compound & system & method & remark & barrier to reach the tetragonal phase [meV per formula unit] \\
\hline
polar orthorhombic (Pca21) HfO2 with Si on 6.25% of the cation sites and Ce on 6.25% of the cation sites & stress-free, one quasi-random Hf28Si2Ce2O64 cell, uniform polarization reversal through the tetragonal structure & HSE06 on r2SCAN+rVV10 geometries & not checked against measurements; the tetragonal structure is distorted; the reversed state isn't stable & 9.1 \\